Computed values

Task: estimate the DFT-PBEsol result for a (10-10) slab of Sc2MgN in #194 (13.9 Å film).
Answer: specific surface energy 1.51 J/m²

Q: What does MACE-MPA-0 (machine-learned potential) give for Pd4Fe in #87 (remark: without LO-TO splitting)?
A: The maximum zone-center phonon frequency (no LO-TO splitting) is 195 1/cm.

Task: estimate the PBEsol+DMFT result for SnMn4O8 in #12 (remark: not the ground state).
Answer: maximum long-time d-shell magnetic moment in the paramagnetic phase 3.911 μ_B and largest instantaneous d-shell magnetic moment 3.991 μ_B

Q: What does DFT-r2SCAN give for Al2Co8WTi in #156?
A: The unit-cell edge length a is 4.706 Å and the unit-cell parameter c is 7.600 Å.

Task: estimate the DFT (LDA) result for the Sb_Si defect in Zr3GeSi in #12 (1 in 6) (remark: doubtful: it includes the strain energy of another functional's geometry).
Answer: substitutional energy 0.85 eV

Task: estimate the DFT-r2SCAN result for a (10-10) slab of IrRu2Sc3 in #164 (7.8 Å film).
Answer: electronic density of states near the Fermi level (within about 0.2 eV) 0.575 states/eV per atom

Q: What does optB86b-vdW give for the H_i⁰ defect in PtTiSe3Te in #156 (24-atom cell, from the pure elements) (remark: doubtful: it includes the strain energy of another functional's geometry)?
A: The formation energy is 0.87 eV.

Experimentally, GaFe3 (Fm-3m) has an ordered moment of 2.18 μB (for Fe, 298 K, site D).
Task: estimate the DFT-r2SCAN result for D019 GaFe3 in #194.
Answer: net spin magnetisation per cell 44.53 μ_B and highest spin magnetic moment among all atomic sites 2.634 μ_B

Task: estimate the DFT (LDA) result for the O_i⁰ defect in Sn2Ti6O in #164 (27-atom cell).
Answer: electronic density of states near the Fermi level (within about 0.4 eV) 0.899 states/eV per atom

Q: What does DFT-PBEsol give for Mg substituting for Ag in La5Ag2Sb in I4/mcm (1 in 8)?
A: The substitutional energy is 0.54 eV.

Task: estimate the WC result for a (110) film of TaCuZn2 (about 8 Å thick, with Au for the outermost Cu).
Answer: electronic density of states near the Fermi level (within about 0.2 eV) 0.357 states/eV per atom

Q: What does DFT-r2SCAN give for a (010) slab of Ti2UO6 in #12 (7.5 Å film) (remark: doubtful: it includes the strain energy of another functional's geometry)?
A: The specific surface energy is 0.99 J/m².

Task: estimate the DFT-PBEsol result for the (010) surface of GaAl3N2P2 in Cm (5.2 Å film).
Answer: specific surface energy 0.79 J/m²

Q: What does AM05 give for In2Ga3AlP4Sb2 in Cm (remark: doubtful: it includes the strain energy of another functional's geometry)?
A: The formation energy per atom is -0.20 eV per atom.

Q: What does optB88-vdW give for a (100)-oriented film of CuPt2Hf (about 8 Å thick ({110} on the underlying tetragonal axes), with Li for the outermost Cu)?
A: The work function φ is 4.45 eV.

Task: estimate the WC result for the V_Ba⁰ defect (next to 4 Ba and 4 Ca) in Ca2SrBa9 in #123 (24-atom cell, from the pure elements) (remark: doubtful: it includes the strain energy of another functional's geometry).
Answer: formation energy 2.51 eV

Q: What does SCAN give for Si substituting for Pb in β-PbO2 in P42/mnm (1 in 8)?
A: The computed HOMO-LUMO gap is 0.000 eV.

Q: What does DFT-r2SCAN give for the (11-20) surface of HCoOCl in P63mc (4.9 Å film)?
A: The specific surface energy is 0.42 J/m².

Q: What does HSEsol give for a (010)-oriented film of BiRh6Mg5 (about 13 Å thick ({110} on the underlying cubic axes), with Li for the outermost Mg)?
A: The electronic density of states near the Fermi level (within about 0.2 eV) is 0.424 states/eV per atom.

Q: What does DFT-PBEsol give for a (010) slab of Ga2Nb3Ti in #65 (13.0 Å film)?
A: The electronic density of states near the Fermi level (within about 0.2 eV) is 0.996 states/eV per atom.

Task: estimate the DFT-r2SCAN result for Co3NiCu10 in C2.
Answer: volume per atom 11.4 Å^3/atom

Q: What does PBEsol+SOC give for the (11-20) surface of CoAuIn in P3m1 (4.4 Å film)?
A: The work function φ is 4.51 eV.

Q: What does optB88-vdW give for a (10-10) slab of ordered W0.625Mo0.375 in #155 (4.1 Å film) (remark: doubtful: it includes the strain energy of another functional's geometry)?
A: The specific surface energy is 3.46 J/m².

Task: estimate the DFT-r2SCAN result for CsKPb2Br6 in Amm2.
Answer: volumetric mass density 4.803 g/cm³, mean NN distance 3.117 Å, unit-cell edge length a 11.37 Å, lattice parameter b 4.461 Å, unit-cell parameter c 14.54 Å and Cs–neighbour distance averaged over the 8 closest atoms 3.723 Å